KMnCl3 [P4/mbm]; r2SCAN+U; electrons per atom (filled shells, K 3p) 6.0; band centre from the valence band top (filled shells, K 3p) -11.77 eV; electrons per atom (filled shells, Mn 3d) 5.2; band centre from the valence band top (filled shells, Mn 3d) -2.41 eV; electrons per atom (filled shells, Cl 3p) 5.7; band centre from the valence band top (filled shells, Cl 3p) -1.73 eV
Th3Ni3Sn4 [I-43d]; r2SCAN meta-GGA; unscreened plasma energy of free electrons 1.48 eV; lowest plasmon 14.46 eV; sunlight absorbed by an opaque piece 47 %; daylight through a 10 nm film 19 %; mean interband ε2 from 800 to 2500 nm 35
GaPt3La3 [C2/m]; r2SCAN meta-GGA; electrons per atom (filled shells, La 5d) 2.1; band centre from the Fermi level (filled shells, La 5d) -2.63 eV; electrons per atom (filled shells, La 4f) 0.2; band centre from the Fermi level (filled shells, La 4f) -2.33 eV; electrons per atom (filled shells, Pt 5d) 8.9; band centre from the Fermi level (filled shells, Pt 5d) -3.45 eV
copper oxyselenite-II; r2SCAN shifted to the HSE06 gap; onset of direct absorption at 1 per μm 3.58 eV; calculated onset above band gap 0.12 eV; onset of direct absorption at 10 per μm 3.85 eV; direct absorption at 589 nm 0.00 per μm; efficiency of an ideal solar cell 0.5 μm thick by direct absorption 0.9 %
PaCaRa2O6 [C2/m]; r2SCAN meta-GGA; states at the Fermi level per eV per atom of its element (Ra 6d) 0.042; states at the Fermi level per eV per atom of its element (Ca 3d) 0.11; states at the Fermi level per eV per atom of its element (Pa 6d) 0.004; states at the Fermi level per eV per atom of its element (Pa 5f) 0.29; states at the Fermi level per eV per atom of its element (O 2p) 0.79
Cs2VBr4Cl2 [Fmmm]; r2SCAN+U+rVV10; mean Bader charge (Cs) 0.86 e; mean Bader charge (V) 1.83 e; mean Bader charge (Br) -0.58 e; mean Bader charge (Cl) -0.62 e
C17H14Cl2O4 [P-1]; r2SCAN+rVV10; volume 10.3 Å³/atom
AgGeTe4 [P21/m]; r2SCAN+rVV10; field gradient Vzz (Ag) 4.69 ×10²¹ V/m²; field gradient's asymmetry (Ag) 0.98; field gradient Vzz (Ge) -5.05 ×10²¹ V/m²; field gradient's asymmetry (Ge) 0.26; quadrupole coupling size (Ge) 23.9 MHz; highest NQR line (Ge) 3.96 MHz
ZrCuAu [P-6m2]; r2SCAN meta-GGA; interband ε2 (3 eV) 12; interband ε2 (5 eV) 5.9
TiCuKSe2S [P21/m]; r2SCAN shifted to the HSE06 gap; calculated onset above band gap 0.17 eV; onset of direct absorption at 10 per μm 1.64 eV; direct absorption at 589 nm 29 per μm; efficiency of an ideal solar cell 0.5 μm thick by direct absorption 16.1 %
MnCaOS [Cmc21]; r2SCAN meta-GGA; mean spins with what they induce (Mn) 5 μB
AlAuAgMg [F-43m]; r2SCAN meta-GGA; interband ε2 (3 eV) 9.6; interband ε2 (5 eV) 3.4
BiGdCa2O6 [R3]; r2SCAN meta-GGA; energy above hull 6 meV/atom; cohesive energy 5.37 eV/atom; density 6.20 g/cm³; formation energy with spin-orbit coupling -2.574 eV/atom
RuCuCsF6 [C2/c]; r2SCAN meta-GGA; hole mass (at 6° from the normal to the bc plane) 3.1 m_e; hole mass (along b) 8.1 m_e; hole mass (at 6° from c) 17 m_e
C28H40N4O4 [P-1]; r2SCAN+rVV10; volume 8.4 Å³/atom
Ba2PtGa3 [Fmmm]; r2SCAN meta-GGA; reflectance (450 nm) 37 %; reflectance (550 nm) 60 %; reflectance (633 nm) 63 %; reflectance (650 nm) 63 %